Simulation summary

Crystal & Space group & Case & Method & Remark & Result \\
\hline
rhombohedral TiTa3C3Si & #160 & - & DFT (PBEsol) & - & D(E) averaged from about 0.2 eV below to about 0.2 eV above EF 0.441 states/eV per atom \\
orthorhombic ordered Ba0.25Sr0.75Se0.25Te0.75 & #38 & +2% biaxial strain in the (010) plane & r2SCAN meta-GGA & - & volume 38.8 Å3/atom \\
monoclinic In5AlAs6 & #6 & - & PET-MAD-S 1.6 (machine-learned potential) & - & Hill-averaged shear modulus GH 26.58 GPa; E_VRH 69.07 GPa; Poisson's ratio from the Hill-averaged bulk and shear moduli 0.299; Vickers hardness HV from an empirical formula 4.013 GPa; longitudinal sound velocity vl (polycrystalline) 4.184 km s⁻¹; transverse sound velocity vt of the polycrystalline aggregate 2.238 km s⁻¹ \\
Mg2Sc2Au & I4/mmm & - & r2SCAN meta-GGA & - & formation energy from the elements -0.38 eV/atom \\
trigonal Ti4Al2CN & #162 & - & SCAN+rVV10 & - & D(E) averaged from about 0.4 eV below to about 0.4 eV above EF 0.405 states/eV per atom \\
monoclinic Y2ZnSnO6 & #12 & on the lattice of Y2ZnPtO6 & DFT (PBEsol) & - & CBM effective mass 0.44 m0 \\
Hf3Pd4Si4 & Immm & - & HSE06 hybrid DFT & doubtful: the average over energy may be far from the value at the Fermi level itself, and can even change the other way & D(E) averaged from about 0.4 eV below to about 0.4 eV above EF 0.223 states/eV per atom \\
orthorhombic Sr2Tl2Se5 & #46 & - & PET-OMAD-S (machine-learned potential) & - & volume 30.3 Å3/atom \\
cubic Fe6Al2O & #225 & spins 120° order & SOGGA & - & maximum spin magnetic moment on a single atom 0.958 μ_B; total energy with respect to the ferromagnetically initialised state 39.21 meV per Fe atom \\
orthorhombic ordered Mg0.4Cd0.6S0.6Se0.4 & #44 & -0.5% uniaxial strain along [001] & r2SCAN meta-GGA & - & directionally averaged hole effective mass (harmonic mean) 0.541 m0; strain energy 0.064 meV per atom; σ (uniaxial, tension positive) -0.124 GPa \\
orthorhombic B6NP5 & #25 & - & DFT (PBEsol) & without LO-TO splitting & top zone-centre optical mode 916 cm-1 \\
C2H6Cl5TaTe & Cmc21 & +1.8% shear strain between [010] and [001] & vdW-DF3-opt2 & - & calculated minimum direct band gap 1.844 eV \\
AlB2-type TaB2 & P6/mmm & +2.4% shear strain between [0001] and [11-20] & DFT (PBEsol) & - & D(E) averaged from about 0.2 eV below to about 0.2 eV above EF 0.325 states/eV per atom; ⟨vF⟩ 8.840 10⁵ m/s; strain energy 3.873 meV per atom; tangential stress 5.577 GPa \\
tetragonal FeCo4Zn5 & #123 & - & OFR2 & - & magnetic moment per atom 0.81 μB per atom \\
orthorhombic PdCu2Si & #38 & - & PET-OMat-S (machine-learned potential) & without LO-TO splitting & top zone-centre optical mode 334 cm-1 \\
monoclinic ordered Ag2ZnSi0.5Ge0.5Se2Te2 & #5 & - & MACE-MPA-0 (machine-learned potential) & - & softest optical mode frequency at q = 0 (negative if unstable) 14.10 cm-1 \\
monoclinic Co2Pt2NiAl & #12 & spins parallel & DFT (PBEsol) & - & lattice parameter a 8.240 angstrom; b-axis length 3.690 angstrom; length of lattice vector c 5.216 angstrom; density 13.17 g cm⁻³; mean nearest-neighbour (NN) spacing 2.551 angstrom \\
monoclinic ordered Ba0.75Ca0.25Te0.5Se0.5 & #6 & - & PET-MAD-S 1.6 (machine-learned potential) & - & volume 37.2 Å3/atom \\
monoclinic Ge6STe5 & #12 & - & MACE-MPA-0 (machine-learned potential) & - & softest optical mode frequency at q = 0 (negative if unstable) -97.09 cm-1 \\
Rh3IrAl4 & P4/mmm & +2% biaxial strain in the (110) plane, other dimensions held & HSE06 hybrid DFT & - & D(E) averaged from about 0.2 eV below to about 0.2 eV above EF 0.175 states/eV per atom; strain energy 16.58 meV per atom; direction-averaged in-plane stress σip (positive for tension) 9.552 GPa \\
cubic MnPtNiGa & #216 & at 4 GPa & DFT (PBEsol) & - & magnetic moment per atom 1.02 μB per atom \\
hexagonal LiSr2AgP2 & #187 & - & PET-OMat-S (machine-learned potential) & - & volume 23.1 Å3/atom \\
tetragonal AgSc4AlSe8 & #111 & -1.2% uniaxial strain along [100] & OFR2 & - & directionally averaged hole effective mass (harmonic mean) 1.252 m0 \\
Pt5PbP & P4/mmm & -2.4% biaxial strain in the (110) plane & r2SCAN+rVV10 & - & volume 15.8 Å3/atom \\